DFT results

When an O vacancy near the interface of SiO2 on the polar faces of 4H-SiC (model 4) (5.1 Å into the amorphous SiO2 from interface 1, the Si face, (0001), of 4H-SiC against SiO2, total charge 0, reaction: Si-Si + a free H atom → Si• + H-Si, or a bridge of H) is calculated with DFT (r2SCAN) (remark: one path at one site in one model; may include a change elsewhere in the stack; not checked against measurements), the energy of the transition state relative to the final state is 2.39 eV. When the etch step *GaF2 + HF(g) → *GaF2-F + H (on 1 N) (HF splitting its H-F bond) on GaN (0001) slab carrying 0.75 F per top Ga (cell area 1.05 nm²) is calculated with HSE06-D3(BJ)//r2SCAN+rVV10 (remark: not checked against measurements; other bonds change too; the polar slab has an unscreened field; the product isn't quite the equation's), the activation barrier in the reverse direction is 0.65 eV. When the reaction SiCl3* + H* → SiCl2* + HCl(g) (elimination from an adsorbed fragment; the group's Cl leaves with the other site's H) at two bonded surface atoms (Ge-SiCl3 and Ge-H) on Ge(110) surface with its remaining dangling bonds terminated by H (surface supercell of 1.36 nm²) is calculated with rev-vdW-DF2//r2SCAN+rVV10 (remark: not checked against measurements; a state with two lone dangling bonds may have a lower, spin-polarized form; other bonds change too), the reverse barrier from the adsorbed products is 0.39 eV. We ran HSE06+D3(BJ) on a regular Hf-O bond near the interface of amorphous HfO2 on monolayer WS2 (2.2 Å into the amorphous HfO2 from interface 1, total charge 0, reaction: Hf-O + HF → Hf-F + H-O) (remark: one path at one site in one model; a doubtful saddle; no saddle lies above both ends; not checked against measurements) and found that its energy of the transition state relative to the final state is 1.31 eV. We ran r2SCAN+rVV10 on an oxygen vacancy close to the Ge(001)–GeO2 interface in structural model 2 (1.5 Å into the Ge from interface 1, total charge 0, reaction: Ge-Ge + H2 → Ge-H + H-Ge) (remark: one path at one site in one model; the products have a lower arrangement; not checked against measurements) and found that its energy of the transition state relative to the final state is 1.27 eV and its energy of reaction (final minus initial state) is 1.18 eV. We ran hybrid DFT (HSE06) on a regular In-O bond near the interface of Al2O3 on cation-terminated In0.5Ga0.5As(001) (0.5 Å into the amorphous Al2O3 from interface 1, the upper cation-terminated (001) face of In0.5Ga0.5As against Al2O3, total charge 0, reaction: In-O + H2O → In-OH + H-O) (remark: one path at one site in one model; the products have a lower arrangement; not checked against measurements) and found that its energy of the transition state relative to the final state is 0.70 eV and its energy of reaction (final minus initial state) is -0.22 eV. We ran RPBE//r2SCAN+rVV10 on the reaction WF6 → WF5* + F* (dissociative adsorption) on bare Al(111) (1.10 nm² cell) (remark: r2SCAN+rVV10 missed its lab check on barriers; a higher saddle may lie on the way; the saddle covers only a later part of the step; the saddle covers only part of the step) and found that its ΔE‡_rev is 0.30 eV. We ran HSE06-D3(BJ)//r2SCAN+rVV10 on the reaction OH* + CF3COOH → O2CCF3* + H2O (surface group's replacement) on hydroxylated monoclinic ZrO2(-111), with 4.5 bridging OH per nm² (1.33 nm² cell) (remark: not checked against measurements; a barrierless path may exist; a higher saddle may lie on the way; a lower path may exist; the product isn't quite the equation's; the saddle covers only a later part of the step; the saddle covers only part of the step) and found that its reverse barrier from the adsorbed products is 0.31 eV. When the ligand transfer F* + Al(CH3)2(OCH3) → OCH3* + AlF(CH3)2, which hands OCH3 to a top Zn atom (originally bonded to 4 F and 1 O) on fluorinated wurtzite ZnO(10-10), with 11.9 F per nm² (1.34 nm² cell) is calculated with HSE06-D3(BJ)//r2SCAN+rVV10 (remark: r2SCAN+rVV10 missed its lab check on barriers; a higher saddle may lie on the way; a lower path may exist; other bonds change too; the surface is metastable, as it has a lower form), the reverse barrier from the adsorbed products is 1.60 eV and the overall barrier including desorption (largest rise from any state to a later one) is 1.70 eV. We ran HSE06-D3(BJ)//r2SCAN+rVV10 on the reaction SiH4(g) → SiH3* + H* (dissociative adsorption) at the two atoms of one dimer (bare As and bare As) on clean c(4×4)β surface of AlAs(001) (middle dimer of its block, 1.28 nm² cell) (remark: r2SCAN+rVV10 missed its lab check on barriers; other bonds change too) and found that its barrier ΔE‡ to the back reaction is 0.75 eV. When the etch step (*Ge)GeCl3 + HCl(g) → *GeH + GeCl4(g) (HCl breaking the last Ge-Ge back bond; once the site has reacted with 2 Cl2) on Si0.5Ge0.5(100)-(2×1), with one Cl on each dimer atom (at the Ge that starts bonded to Cl at 2.17, Cl at 2.17, Cl at 2.18 and Ge at 2.57 Å, whose 2.57 Å bond breaks, 1.22 nm² cell) is calculated with RPBE//r2SCAN+rVV10 (remark: r2SCAN+rVV10 missed its lab check on barriers; includes the strain of a crowded layer; may include the relief of strain in an etched pit; one random arrangement of the alloy), the reverse barrier from the adsorbed products is 2.51 eV. When a Si dangling bond (backed by two Si and one Ge, a centre of the Pb family) near the interface of SiO2 on Si0.5Ge0.5(001) coherently strained to Si (0.9 Å into the Si0.5Ge0.5 from interface 1, total charge 0, reaction: Si• + NH3 → Si-NH2 + H) is calculated with hybrid DFT (HSE06) (remark: one path at one site in one model; the bonds that change differ from those named; the released atom ends up bonded, not free; may include a change elsewhere in the stack; the products have a lower arrangement; not checked against measurements), the energy of the transition state relative to the final state is 0.61 eV. We ran HSE06-D3(BJ)//r2SCAN+rVV10 on the etch step (*Si)2SnF2 → the surface without it + SnF2(g) (SnF2 leaving; once the site has reacted with 1 F2; Sn in place of the reacting Si atom) on fluorine-passivated Si(100)-2×1 surface with one fluorine atom on each dimer atom (in-plane cell area of 1.18 nm²) (remark: r2SCAN+rVV10 missed its lab check on barriers; a higher saddle may lie on the way; the product is barely a minimum; the saddle covers only a later part of the step; the saddle covers only part of the step; the saddle may be that of another motion) and found that its reverse barrier from the adsorbed products is 0.04 eV. We ran HSE06-D3(BJ)//r2SCAN+rVV10 on the ligand transfer F* + AlCl(CH3)2 → CH3* + AlFCl(CH3), which hands CH3 to a top Hf atom (originally bonded to 6 F; already with 2 CH3 in place of as many F) on (100) surface of HfF4 (cell area 1.52 nm²) (remark: r2SCAN+rVV10 missed its lab check on barriers; a lower path may exist; other bonds change too; the barrier may be largely the molecule's release from another site) and found that its reverse barrier from the adsorbed products is 1.18 eV. When an unbroken Si-O bond near the interface between amorphous SiO2 and β-Ga2O3(-201) (1.7 Å into the amorphous SiO2 from interface 1, total charge 0, reaction: Si-O + HF → Si-F + H-O) is calculated with hybrid DFT (HSE06) (remark: one path at one site in one model; the bonds that change differ from those named; an end point may not be fully relaxed; the top is that of the reactants' approach, before the bond breaks; not checked against measurements), the energy of the transition state relative to the final state is 1.90 eV. When the etch step (*N)3Si(NH2) + HF(g) + HF(g) → (*N)3SiF + HF(g) + NH3(g) (HF replacing NH2, with a second HF as the proton's relay) on a-Si3N4 with 4.3 NH2/nm² and 4.3 NH/nm² (initial d(Si-N) = 1.72, 1.75, 1.77, 1.77 Å at the reacting Si, 1.72 Å bond broken, cell area 1.16 nm²) is calculated with r2SCAN+rVV10 (remark: this method missed its lab check on barriers; a higher saddle may lie on the way; its edge-sharing tetrahedra may be unusually reactive; one patch of a glass that a learned potential made; one site of one small amorphous model; the saddle covers only a later part of the step; the saddle covers only part of the step; the surface is metastable, as it has a lower form), the reverse barrier from the adsorbed products is 1.21 eV. When the reaction Al-O-H* + SiMe3(NMe2) → Al-O-SiMe3* + HNMe2 (next cycle's ligand exchange; following O-H* + AlMe3 → O-AlMe2* + CH4 and then O-AlMe2* + H2O → O-AlMe(OH)* + CH4 and then O-AlMe(OH)* + H2O → O-Al(OH)2* + CH4; the grafted Al is bonded to one O and one OH of the surface) on low-cristobalite SiO2(101) carrying 4.9 single (Q³) SiOH groups per 100 Å² (simulation cell of area 1.63 nm²) is calculated with rev-vdW-DF2//r2SCAN+rVV10 (remark: r2SCAN+rVV10 missed its lab check on barriers; a higher saddle may lie on the way; the barrier may be largely the molecule's release from another site; the saddle covers only a later part of the step; the saddle covers only part of the step; the starting surface has a lower form), the reverse barrier from the adsorbed products is 0.98 eV. We ran r2SCAN+rVV10 on an O dangling bond (backed by two Al) near the interface of amorphous Al2O3 on monolayer MoS2 (1.7 Å into the amorphous Al2O3 from interface 1, total charge 0, reaction: O-H + H′2 → O-H′ + HH′) (remark: one path at one site in one model; an end point may not be fully relaxed; more than one step, with one saddle converged; not checked against measurements) and found that its energy of the transition state relative to the final state is 1.15 eV. When the etch step *GaF + HF(g) → *GaF-F + H (on 1 As) (HF splitting its H-F bond; once the site has reacted with 1 HF) on clean GaAs(110) surface (in-plane cell area of 1.35 nm²) is calculated with r2SCAN+rVV10 (remark: not checked against measurements; a higher saddle may lie on the way; other bonds change too; the product isn't quite the equation's; the saddle covers only a later part of the step; the saddle covers only part of the step), the backward activation energy Ea,b is 0.53 eV. We ran RPBE//r2SCAN+rVV10 on the etch step *Al + *OH + HI(g) → *Al-I + H2O(g) (HI turning OH into H2O) on amorphous Al2O3 with an OH coverage of 7.2 nm⁻² (cell area 1.11 nm²) (remark: not checked against measurements; a higher saddle may lie on the way; a lower path may exist; one patch of a glass that a learned potential made; other bonds change too; the saddle covers only a later part of the step; the saddle covers only part of the step; the surface is metastable, as it has a lower form) and found that its reverse barrier from the adsorbed products is 0.08 eV. When an O vacancy in the near-interface region of Al-doped HfO2/SiO2 on Si(001) (0.8 Å into the amorphous SiO2 from interface 2, the first interface of SiO2 with HfO2, total charge +1, reaction: among the atoms of Si-H-Si, a step that breaks Si-H, O-Si and Hf-O and forms Si-Si, O-Hf, O-Hf, O-H, O-Hf and O-Al) is calculated with DFT (r2SCAN) (remark: one path at one site in one model; a more direct path may be much lower; the products have a lower arrangement; not checked against measurements), the energy of the transition state relative to the final state is 1.47 eV. We ran RPBE//r2SCAN+rVV10 on the ligand transfer Cl* + SiI(CH3)3 → I* + SiCl(CH3)3, which hands I to a top Hf atom (originally bonded to 4 O and 3 Cl) on chlorinated monoclinic HfO2(-111), with 9.2 Cl per nm² (1.31 nm² cell) (remark: r2SCAN+rVV10 missed its lab check on barriers; a far lower form of the product probably exists; a lower path may exist; includes the strain of a crowded layer) and found that its energy barrier of the back reaction from an intermediate is 0.50 eV. We ran hybrid DFT (HSE06) on an O vacancy near the interface of orthorhombic Hf0.5Zr0.5O2(100) on amorphous Al2O3 (2.1 Å into the orthorhombic Hf0.5Zr0.5O2 from interface 1, total charge +1, reaction: H in the O vacancy → the vacancy + H on a nearby anion) (remark: one path at one site in one model; the end is hardly a minimum; not checked against measurements) and found that its energy of the transition state relative to the final state is 0.03 eV and its energy of reaction (final minus initial state) is 2.90 eV. We ran HISS on an N vacancy near the Si3N4/Al0.25Ga0.75N interface, polar faces of Al0.25Ga0.75N (5.3 Å into the amorphous Si3N4 from interface 2, the N face, (000-1), of Al0.25Ga0.75N against Si3N4, total charge +2, reaction: H in the N vacancy → the vacancy + H on a nearby anion) (remark: one path at one site in one model; a route with other bond changes is lower; the products have a lower arrangement; not checked against measurements) and found that its energy of the transition state relative to the final state is 1.48 eV. When a regular O atom near the interface of HfO2 on Si(001) (0.0 Å into the Si from interface 1, the upper (001) face of Si against HfO2, total charge +1, reaction: H in a bond of the channel → H on the interface's O) is calculated with hybrid DFT (HSE06) (remark: one path at one site in one model; an end point may not be fully relaxed; the products have a lower arrangement; not checked against measurements), the energy of the transition state relative to the final state is 0.81 eV. When the reaction NH3(g) + H* → NH2* + H2(g) (exchange with a surface group; the molecule's H atom bonds to the surface group's H atom, and the rest of the molecule stays on the surface) at a surface In atom on otherwise clean InN(11-20) (1.40 nm² cell) is calculated with r2SCAN+rVV10 (remark: not checked against measurements; a higher saddle may lie on the way; a lower path may exist; the barrier may be largely the molecule's release from another site; the saddle covers only a later part of the step; the saddle covers only part of the step), the reverse barrier from the adsorbed products is 0.08 eV. We ran rev-vdW-DF2//r2SCAN+rVV10 on the reaction N2H4(g) → NH2* + NH2* (dissociative adsorption; NH2 goes to the Al atom and NH2 to the N atom) at two bonded surface atoms (bare Al and bare N) on clean AlN(10-10) (1.23 nm² cell) (remark: r2SCAN+rVV10 missed its lab check on barriers; a lower path may exist; a spin crossing wasn't calculated; one fragment hasn't reached its own site; other bonds change too) and found that its ΔE‡_rev is 1.15 eV. We ran RPBE//r2SCAN+rVV10 on the etch step *GaBr2 + Br2(g) → *GaBr2-Br + Br (on 1 As), where Br is shared with In (Br2 splitting its Br-Br bond; once the site has reacted with 2 Br2) on clean In0.5Ga0.5As(110) (cell area 1.46 nm²) (remark: not checked against measurements; a barrierless path may exist; a higher saddle may lie on the way; a lower path may exist; the alloy is an ordered stand-in; the reference surface relaxed to a lower form; the saddle covers only a later part of the step; the saddle covers only part of the step) and found that its activation barrier in the reverse direction is 0.22 eV. When a Si dangling bond (backed by three Si, a centre of the Pb family) near the interface of SiO2/Si(110) (0.9 Å into the Si from interface 1, total charge 0, reaction: Si• + H2S → Si-SH + H) is calculated with r2SCAN+rVV10 (remark: one path at one site in one model; the bonds that change differ from those named; the released atom ends up bonded, not free; the products have a lower arrangement; not checked against measurements), the energy of the transition state relative to the final state is 0.55 eV. When the etch step (*NH)2(*O)Si(OH) + HF(g) + HF(g) → (*NH)2(*O)SiF + HF(g) + H2O(g) (HF replacing OH, with a second HF as the proton's relay) on amorphous Si2N2O surface bearing 1.7 NH2 groups, 3.4 OH groups and 3.4 NH groups per square nanometer (fourfold-coordinated Si, initially 1.62/1.66 Å from its O neighbors and 1.70/1.73 Å from its N neighbors, 1.62 Å bond dissociates, 1.18 nm² simulation cell) is calculated with HSE06-D3(BJ)//r2SCAN+rVV10 (remark: r2SCAN+rVV10 missed its lab check on barriers; a higher saddle may lie on the way; its edge-sharing tetrahedra may be unusually reactive; one patch of a glass that a learned potential made; one site of one small amorphous model; the saddle covers only a later part of the step; the saddle covers only part of the step; the surface is metastable, as it has a lower form), the reverse barrier from the adsorbed products is 1.00 eV. When an O vacancy in the interfacial region of orthorhombic HfO2(100) on amorphous Al2O3 (0.0 Å into the amorphous Al2O3 from interface 1, total charge +1, reaction: H in the O vacancy → the vacancy + H on a nearby anion) is calculated with DFT (r2SCAN) (remark: one path at one site in one model; the products have a lower arrangement; not checked against measurements), the energy of the transition state relative to the final state is 0.04 eV and the energy of reaction (final minus initial state) is 2.66 eV. When the etch step *InBr + Br2(g) → *InBr-Br + Br (on 1 P), where Br is shared with In (Br2 splitting its Br-Br bond; once the site has reacted with 1 Br2) on clean InP(110) (cell area 1.47 nm²) is calculated with ωB97M-V//r2SCAN+rVV10 (remark: not checked against measurements; a higher saddle may lie on the way; a lower path may exist; the saddle covers only a later part of the step; the saddle covers only part of the step), the activation barrier in the reverse direction is 0.08 eV.